DFT results

Compound	Symmetry	Case	Theory	Remark	Phonon thermal conductivity at 300 K and a defect density of 1 × 10¹⁷ cm⁻³ [W m-1 K-1]	Phonon thermal conductivity at 300 K and a defect density of 1 × 10¹⁸ cm⁻³ [W m-1 K-1]	Phononic thermal conductivity at 300 K with 1 × 10¹⁹ defects per cubic centimetre [W m-1 K-1]	kph (300 K, defect conc. 1e20 cm⁻³) [W m-1 K-1]	κ_lat(300 K) at a defect concentration of 1×10²¹ cm⁻³ [W m-1 K-1]
3C-SiC	F4̄3m	Mg atom occupying a Si lattice site, charge state -2, free-carrier scattering neglected	r²SCAN + T-matrix and Boltzmann transport	this method missed its lab check on dopants that give free carriers; the defect's scattering is probably a little low; may not be converged in the phonon mesh	505	500	465	340	185